DFT results

r2SCAN+rVV10 with HSE06 band edges gives a substitutional Pb impurity at the Mg site (Pb_Mg) in Mg3CdTe4 (space group P-43m, no. 215) (ordered alloy, chemical potentials referenced to the elemental phases) (remark: not checked against measurements) a formation energy (E_F = E_g/2) of 2.01 eV and a preferred defect charge q with the electron chemical potential at mid-gap of 0.00 e.
PBEsol ΔSCF on r2SCAN+rVV10 geometries predicts that a surface Zn atom (bonded to 3 O, and to I of the adsorbate; level with the adsorbate-free surface's top heavy atom) beside reacted SiH2I2 (split into H2ISi (on O and Zn) and I (on Zn)) on clean wurtzite ZnO(10-10) (0.75 nm⁻² coverage) (remark: its lab check passed, but had no case like this; its calibration, in a metal, may not carry over; other products may be lower) has a Zn 2p3/2 core-level binding energy (CLBE, from the surface's pre-adsorption vacuum level, aligned to one measured peak) of 1026.36 eV.
HSE06 on r2SCAN geometries gives an O atom (bonded to 3 In and 1 Ga at 2.11 to 2.23 Å) in amorphous In-Ga-Zn oxide (In:Ga:Zn = 3:2:1) (defect-free, quenched sample 7) (remark: such values missed their lab check; a learned potential made the glass) a ¹⁷O quadrupolar coupling constant C_Q of -3.19 MHz.
r2SCAN+rVV10 on rev-vdW-DF2 geometries predicts that an ordered monolayer of the phosphonic acid C4H11O3P (R-PO(OH)2 → RPO3H* + H*, R = butyl, H* on a surface anion) on clean α-Al2O3(1-102) surface (remark: this kind of calculation missed its lab check; at one density or more, protons moved, so the layer isn't quite the equation's product) has a molecular surface concentration (2.74 or 4.11, whichever has the lower energy per molecule) of 2.74 molecules/nm².
DFT (r2SCAN) gives an O atom (bonded to 3 In and 1 Ga; 3.21 Å from the defect) at an O vacancy (charge 0; the missing O was bonded to 3 In and 1 Zn; nearest metals In at 1.8 Å, Zn at 2.1 Å, In at 2.3 Å, In at 2.3 Å and Ga at 3.3 Å) in amorphous In-Ga-Zn-O (In:Ga:Zn = 2:1:1) (remark: not checked against measurements; a learned potential made the glass; with the core hole its sign may differ) an initial-state O 1s core-level shift (CLS) from the mean O binding energy in the defect-free film of 0.24 eV and a ΔE_B(O 1s, initial state) with respect to the same site in the defect-free cell of 0.05 eV.
HSE06 on r2SCAN geometries predicts that S-doped Si3Ge (P-4m2, 6.25% of Ge sites substituted, 7.5×10²⁰ cm⁻³) (ordered alloy phase, periodic dopants in the neutral charge state, undoped r2SCAN lattice vectors, spin-orbit effects omitted) (remark: not checked against measurements; its carriers are neither clearly free nor bound; the conduction band edge is ill-defined) has a doping-induced shift of the lowest level of the split conduction band edge of -0.420 eV, a spectral weight carried by the lowest level arising from the conduction-band-edge splitting of 66 %, a dopant-induced shift of the second-lowest CBM sublevel of 0.205 eV and a CB-edge spectral weight in the 2nd-lowest split level of 22 %.
rev-vdW-DF2 predicts that the InP(110)-supported Mn_4 cluster (bare support) (lowest-energy structure found, unreacted with the surface) (remark: the same calculation in r2SCAN+rVV10 missed its lab check; an atom lies within the surface; rests on an intact structure that is metastable against reacting with the surface; its magnetic state differs between methods) has an E_b = (E_slab + n E_atom − E_cluster/slab)/n of 3.00 eV.
LAK on r2SCAN geometries predicts that an O atom (bonded to 2 Ga and 1 Zn; 3.32 Å from the defect) at an O vacancy (charge +2; the missing O was bonded to 2 Ga and 2 Zn; nearest metals Ga at 2.1 Å, Ga at 2.3 Å, Zn at 2.4 Å, Zn at 2.7 Å and Ga at 3.6 Å) in amorphous Ga-Zn oxide (Ga:Zn = 2:1) (remark: such values missed their lab check; a learned potential made the glass) has a ¹⁷O quadrupolar coupling constant C_Q of 4.24 MHz.